{"formula": "thermal ALD of ZrSi2 on Si-terminated ZrSi2(021) (axes c < a < b) from Zr(N(CH3)2)3Cp, then SiH3CH3", "case": "doses: 10 Pa for 2 s then 100 Pa for 10 s, with 5 s purges", "xc": "a mean-field microkinetic model on rev-vdW-DF2 (worse than guessing on published processes)", "remark": "this model missed its lab check; the model has no sink for the precursor's carbon, so any that stays limits growth; no growth of ZrSi2, with solid ZrN favoured; that may be false, as this functional puts deposition too far uphill", "net Si deposition per ALD cycle at 100 °C [atoms/nm²]": 0.00, "net Zr deposition per ALD cycle at 100 °C [atoms/nm²]": 0.00}